At the optB86b-vdW on r²SCAN geometries level, a Si atom occupying a C lattice site (SiC) in ZrC (Fm-3m) (chemical potentials bounded by the elemental phases or spontaneous vacancy formation, competing compounds not considered) (remark: not checked against measurements) shows a dissolution energy of Si from bulk Si (Zr-rich) of 1.38 eV and a dissolution energy of Si from bulk Si (C-rich) of 2.57 eV.